{"compound": "ZnCuBaAs2", "space_group": "I-4m2", "method": "DFT (r2SCAN)", "net magnetic moment [μB per atom]": 0.00}
{"compound": "KRbSiF6", "space_group": "P4/nmm", "method": "DFT (r2SCAN)", "net magnetic moment [μB per atom]": 0.00}
{"compound": "Mg9CuO10", "space_group": "C2/m", "method": "DFT (r2SCAN)", "calculated least direct gap [eV]": 0.66}
{"compound": "BiCdNa", "space_group": "P-62m", "method": "DFT (r2SCAN)", "net magnetic moment [μB per atom]": 0.00}
{"compound": "Pd3Na2Rb4H6", "space_group": "C2/m", "method": "DFT (r2SCAN)", "formation energy [eV per atom]": -0.27}
{"compound": "Sc5Eu2O9", "space_group": "C2/m", "method": "DFT (r2SCAN)", "density [g/cm³]": 5.68, "energy above competing phases [meV/atom]": 23, "cohesive energy [eV/atom]": 6.71, "states at Fermi level [per eV per atom]": 0.10}
{"compound": "V2LiF6", "space_group": "P312", "method": "r²SCAN+U", "net magnetic moment [μB per atom]": 0.56}
{"compound": "Ca4Li2Te5", "space_group": "Imm2", "method": "DFT (PBE)", "net magnetic moment [μB per atom]": 0.00}
{"compound": "Bi2AgRbSe4", "space_group": "R3m", "method": "hybrid DFT (HSE06)", "calculated band gap [eV]": 0.62}
{"compound": "LiMoF6", "space_group": "Fm-3m", "method": "DFT (PBE)", "largest atomic moment [μB]": 0.53, "magnetisation [T]": 0.09, "size of the spin polarisation at Fermi level [%]": 100, "lead of parallel spins over the best other order [meV per magnetic atom]": 13}
{"compound": "Zr3B4", "space_group": "Immm", "method": "DFT (r2SCAN)", "shear modulus [GPa]": 169, "Young's modulus [GPa]": 394}
{"compound": "Co3TiSi2", "space_group": "P6/mmm", "method": "DFT (r2SCAN)", "volume [Å³ per atom]": 12.0}
{"compound": "Y2Mg3Rh8Bi3", "space_group": "Pm-3m", "method": "DFT (r2SCAN)", "density [g/cm³]": 10.08, "cohesive energy [eV/atom]": 4.44, "states at Fermi level [per eV per atom]": 0.77}
{"compound": "spinel cadmium indium selenide", "space_group": "Fd-3m", "system": "gap: G0W0, wavelength: 589, thickness: 500", "lab value": "CdIn2Se4 (α, P-42m): band gap 1.51 eV (indirect, absorption edge)", "method": "G₀W₀@r²SCAN", "calculated band gap by G0W0 to which the spectrum is moved [eV]": 1.26}
{"compound": "Cs2IrCl6 (cesium hexachloroiridate(IV))", "space_group": "I4/mmm", "method": "DFT (r2SCAN)", "net magnetic moment [μB per atom]": 0.00}
{"compound": "SnCu2Tl2Se4", "space_group": "Fmm2", "method": "r²SCAN+rVV10", "remark": "the crystal is unstable", "energy to give off solid Se [eV per Se atom]": 0.43}